DFT results

Q: What does HSE06 hybrid DFT give for tetragonal BaSrZn intermetallic (P4/mmm)?
A: The density of states within about 0.2 eV of the Fermi energy is 0.786 states/eV per atom.

Task: estimate the GFN1-xTB (tight binding) result for orthorhombic In3PAs2 (Pmm2) (remark: without LO-TO splitting).
Answer: maximum zone-center phonon frequency (no LO-TO splitting) 336 1/cm

Task: estimate the r2SCAN meta-GGA result for orthorhombic In4BSb5 (Imm2).
Answer: frequency of the lowest Γ-point optical mode (negative values denote imaginary frequencies) 35.90 1/cm

Task: estimate the HSE12 result for MgSc3O (Pm-3m) (remark: without LO-TO splitting).
Answer: maximum zone-center phonon frequency (no LO-TO splitting) 412 1/cm